Calculated properties

compound	space group	case	method	remark	total magnetic moment per cell [μB]
KOsOBr4	-	barium incorporated on the potassium sublattice in a sheet, 1-in-4 replacement	r²SCAN+rVV10	doubtful: the cells may be in different spin or electronic states, so their differences needn't come from the stated change	1.613
orthorhombic Cr3GeC	#63	silicon incorporated on the germanium sublattice, 1-in-6 replacement	DFT-LDA	doubtful	5.407